Computed values

PtAg4Cu3 in Pmmm, no. 47
functional: PBEsol
mean density of states in a window of roughly ±0.4 eV centred on EF: 0.289 states/eV per atom
GH: 44.30 GPa
VRH Young's modulus: 121.0 GPa
highest Gamma-point phonon wavenumber of the calculated cell: 209.3 cm^-1
Hill-averaged Poisson ratio: 0.365
polycrystalline longitudinal sound velocity: 4.228 km/s

Ti2ZrMoSe8 in C2/m
functional: LDA
mean density of states in a window of roughly ±0.4 eV centred on EF: 0.560 states/eV per atom
maximum site-projected spin moment: 0.000 μ_B

Pd6Cu2Ge in C2/m, no. 12, (001) surface, 15.4 Å slab
functional: v2-sregTM
work function Φ: 4.5 eV

TaCu in P4/nmm, no. 129, (001) surface, 15.1 Å slab
functional: PBEsol
E_surf: 3.4 J/m²

BaCaSr2Zn2Bi4 in Cm
functional: AK13
CBM effective mass: 0.17 m0

Y2ScAg in P4/mmm, no. 123, (110) surface, 7.4 Å slab
functional: HSE06
remark: doubtful: it includes the strain energy of another functional's geometry
E_surf: 1.0 J/m²

Ca2PbI6 in R-3m, neutral I vacancy (site 1 of 3), 36-atom cell
functional: rev-vdW-DF2
total spin magnetic moment of the cell: 1 μ_B
maximum site-projected spin moment: 0.050 μ_B

RhGeO4 in Cmmm, no. 65
functional: SevenNet-l3i5 (machine-learned potential)
softest optical mode frequency at q = 0 (negative if unstable): 58.47 cm^-1